Computed values

Formula; Space group; System; Functional; Remark; ²⁹Si a_iso [MHz]; ²⁹Si dipolar hyperfine coupling T (A∥ = a_iso + 2T) [MHz]
4H-silicon carbide; -; boron-on-carbon substitution (B_C), 4H polytype, charge +1, spin 1, on the quasi-cubic site of C, about Cs symmetry, nucleus: Si with 4 C at 1.88 to 1.90 Å, 4.77 Å from the atom with the most spin, mean of 2 alike; DD-PBE0 on HSE06 geometries; "the ground state is unsure; the isotropic part lacks core polarization"; 5.05; -1.69
silicon; -; tungsten at a substitutional site (W_Si), charge 0, spin 1, about Td symmetry, nucleus: Si with 3 Si at 2.36 Å and 1 W at 2.45 Å, 2.45 Å from the atom with the most spin, mean of 4 alike; PBEsol on HSE06 geometries; the isotropic part lacks core polarization; 23.6; 0.58
β-Si3N4; P63/m; interstitial Fe, charge 0, spin 1, about S6 symmetry, nucleus: Si with 4 N at 1.73 to 1.74 Å, 3.46 Å from the atom with the most spin, mean of 6 alike; PBEsol on HSE06 geometries; the isotropic part lacks core polarization; 3.93; -0.46
alpha-quartz silica; -; phosphorus-nitrogen pair (P_Si–N_O), charge -1, spin 1/2, about C1 symmetry, nucleus: Si with 4 O at 1.60 to 1.62 Å, 2.99 Å from the atom with the most spin; r2SCAN on HSE06 geometries; "this charge is never the stable one; the isotropic part lacks core polarization"; 9.91; 0.51